Computed values

low quartz (silicon(IV) oxide), (Al_Si–As_Si) defect complex, ground-state structure at each charge state q / DFT-HSE06 (remark: the pair may not be bound; not checked against measurements) / defect relaxation volume in charge state -2 at E_F = E_VBM 25.3 Å^3 / Ω_rel for q = -2 with E_F at the conduction-band minimum -8.4 Å^3 / rate of change of the formation energy with equibiaxial tensile strain in (001), charge -2, Fermi level at the top of the valence band -62 meV/% / strain derivative of the defect formation energy for uniaxial stress along [100] (tensile strain positive), charge state -2, E_F at the VBM, minimum over defect orientations -42 meV/% / formation energy change per unit tensile strain under [100] uniaxial stress, highest value over orientations, q = -2, E_F at the valence band maximum -17 meV/%
AlN(10-10) slab with each top Al terminated by a single NH2 and each top N by a single H, Al atom (in CH6AlN2; bonded to N and C, and to 2 N of the surface) of the adsorbed product of the step N-AlMe2* + N2H4 → N-AlMe(NHNH2)* + CH4 (earlier: AlMe3 monomer binds at N-H and loses Me as CH4), surface concentration Γ = 1.08 nm⁻² / r2SCAN ΔSCF on r2SCAN+rVV10 geometries (remark: its lab check passed, but had no case like this; its calibration, in a metal, may not carry over; the product may have lower forms) / Al 2p3/2 binding energy (referenced to the vacuum level of the adsorbate-free surface, calibrated to one measured line) 77.30 eV
Mo(110), with half a layer of O in threefold hollows (2×1), C atom (in C12H27HfO3; bonded to 3 H and C; one of 9 alike) of reacted Hf(OtBu)4 (split into C12H27HfO3 (on O) and C4H9O (on Mo)), coverage 0.55 per nm² / r2SCAN ΔSCF on r2SCAN+rVV10 geometries (remark: its lab check passed, but had no case like this; other products may be lower) / C 1s binding energy (referenced to the Fermi level, calibrated to one measured line) 284.59 eV
amorphous InGaZnO_x (In/Ga/Zn molar ratio 1/1/2), Zn atom (bonded to 4 O; 3.64 Å from the defect) at an O vacancy (charge +2; the missing O was bonded to 4 In; nearest metals In at 2.3 Å, In at 2.4 Å, In at 2.4 Å, Zn at 2.8 Å and In at 3.3 Å) / LAK on r2SCAN geometries (remark: such values missed their lab check; a learned potential made the glass; includes a lasting rearrangement of the glass) / ⁶⁷Zn quadrupolar coupling constant C_Q 26.2 MHz
(110) face of bare tantalum, ordered monolayer of the sulfonic acid C6H6O3S (R-SO3H → RSO3* + ½ H2, R = phenyl) / optB88-vdW on rev-vdW-DF2 geometries (remark: not checked against measurements; a small difference, which magnifies errors; at one density or more, a ring has leant over, and binds through its carbons) / differential reaction energy per molecule from 3.72 to 4.35 molecules/nm² (negative = favorable) 0.0 eV
TiN (titanium(III) nitride) (Fm-3m), Ir diffusing by the vacancy mechanism, substitutional on the N site, paired with V_N / DFT-r2SCAN / Q_B(Ir, TS) from Bader charge analysis -1.35 e / magnetic moment of Ir at the transition state 0 μB / defect relaxation volume in the saddle-point configuration 21.4 Å^3 / shortest Ir–N separation in the transition-state geometry 2.12 Å / shortest Ir–Ti separation in the transition-state geometry 2.26 Å
amorphous oxide of In and Ga in the atomic ratio 1:5, Ga atom (bonded to 5 O; 3.63 Å from the defect) at interstitial H (charge +1; as a hydroxyl; nearest metals Ga at 2.4 Å, Ga at 2.6 Å, Ga at 2.7 Å, In at 2.8 Å and In at 2.9 Å) / DFT-r2SCAN (remark: not checked against measurements; a learned potential made the glass; without the cell's charged background, about 0.2 eV higher per unit of positive charge; with the core hole its sign may differ) / Ga 1s BE shift (initial state only) vs. mean Ga BE of the defect-free film 0.11 eV / initial-state Ga 1s core-level binding energy shift relative to the same atom in the defect-free structure 0.00 eV
restructured form of amorphous Al2O3 with F, one impact of a neutral 15 eV Ar atom, normal-incidence trajectory, lateral offset 1.32 Å from F (0.7 Å above top) and 1.45 Å from Al (0.5 Å below top), T = 0 K, evaluated when the force on the projectile is greatest / DFT-r2SCAN (remark: not checked against measurements; one trajectory, not a mean; a learned potential made the glass) / E_pot relative to the resting slab plus the isolated projectile 5.45 eV
HfSiO4 (hafnium(IV) silicate) (I4_1/amd), (P_Si–P_Si) defect complex, charge +1, spin 1/2, about C1 symmetry, nucleus: Si with 4 O at 1.62 to 1.63 Å, 5.51 Å from the atom with the most spin / PBEsol on HSE06 geometries (remark: this charge is never the stable one; the isotropic part lacks core polarization) / isotropic hyperfine constant a(²⁹Si) -2.39 MHz / ²⁹Si anisotropic hyperfine parameter b (with A∥ = a + 2b) -0.22 MHz
Rh (Fm-3m), cleavage through a sheet of La on Rh sites in the (111) plane, 4.0 La per nm² or 1 per 4 primitive cells of the plane, neutral cell, cut between atomic planes 2.19 Å apart / DFT-r2SCAN (remark: this method missed its lab check; r2SCAN probably overstates the clean faces' magnetism) / segregation energy per La atom from the bulk to the relaxed fracture surface (negative for an embrittler) -3.06 eV / relative change in relaxed cleavage energy compared with the pristine crystal -43.2 %
aqueous conversion of [Ni(HO2)(H2O)5]²⁺ (octahedral, quartet, ligand bound by 1 O, protonated at O) to [Ni(HO2)(H2O)5]²⁺ (octahedral, doublet, ligand bound by 1 O, protonated at O), ligand, in any protonation state: peroxide / LC-ωPBE-D3(BJ)/SMD//B3LYP-D4 with no outer waters (remark: not checked against measurements; a ligand is largely a radical, so the oxidation state is only formal) / standard Gibbs energy change (ΔG°, 25 °C) 7.7 kJ mol⁻¹
amorphous oxide of In and Ga in the atomic ratio 2:1, Ga atom (bonded to 5 O; 2.93 Å from the defect) at interstitial H (charge +1; as a hydroxyl; nearest metals In at 2.4 Å, In at 2.4 Å, In at 2.7 Å, Ga at 2.7 Å and Ga at 2.9 Å) / LAK on r2SCAN geometries (remark: such values missed their lab check; a learned potential made the glass) / ⁷¹Ga quadrupolar coupling constant C_Q -10.6 MHz